Calculated properties

crystal, space group, case, method, remark, result
Y6FeBi2, No. 189, -, HSE06 hybrid DFT, -, D(E) averaged from about 0.2 eV below to about 0.2 eV above E_F 0.609 states/eV per atom; DOS spin polarization near E_F 52.65 %; maximum spin magnetic moment on a single atom 3.145 μ_B
B5P2AsSb2, No. 44, -, r2SCAN meta-GGA, -, directional harmonic mean hole mass ⟨1/m_h*⟩⁻¹ 0.230 m₀; G_Hill 122.3 GPa; Young's modulus (Voigt–Reuss–Hill average) 280.9 GPa; VRH Poisson's ratio 0.148; calculated Vickers hardness (empirical relation) 18.47 GPa
Ga2AsBi, No. 122, -, PET-OMAD-S (machine-learned potential), -, formation energy -0.10 eV per atom
ordered Hf0.5Zr1.5SiC3, No. 156, -, rMS-RPBEl, -, calculated minimum direct band gap 0.995 eV
Pt6Cu8SnPb, P-1, -0.5% biaxial strain in the (001) plane, GGA-PBEsol, -, D(E) averaged from about 0.4 eV below to about 0.4 eV above E_F 0.350 states/eV per atom; strain energy E_s 0.510 meV per atom; average of the two in-plane principal stresses (tension taken as positive) -1.162 GPa
Pb2FeTaO6 (lead iron tantalate), No. 25, uniaxially strained by +2% along [001], HSE06 hybrid DFT, not the ground state, net spin moment 0.50 μB per atom
Ca2TiO3F2, No. 129, -, HSE06 hybrid DFT, -, mass density 3.454 g/cm³; mean nearest-neighbour distance 2.069 Å; cell length a 3.690 Å; cell length c 15.12 Å; average distance from the Ca site to the atoms in its nearest-neighbour shell 2.441 Å
C2H6N10O2, No. 2, "biaxial ε_∥ = -1%, (001) plane", r2SCAN+D4, doubtful, directional harmonic mean hole mass ⟨1/m_h*⟩⁻¹ 4.064 m₀
Sr2CdSeO6, No. 225, -, GGA-PBEsol, without LO-TO splitting, highest-frequency Γ mode without LO–TO splitting 737 cm-1
CaMnAl6, P4/mmm, -, DFT-LDA, -, bulk modulus B_0 76 GPa
KAuBa2Sb2, P-6m2, -, GGA-PBEsol, -, calculated bandgap 0.00 eV
PtPd3P, No. 12, "+2% biaxial strain in (001), no Poisson relaxation", mBEEF, -, D(E) averaged from about 0.2 eV below to about 0.2 eV above E_F 0.415 states/eV per atom; strain energy E_s 15.29 meV per atom; average of the two in-plane principal stresses (tension taken as positive) 7.362 GPa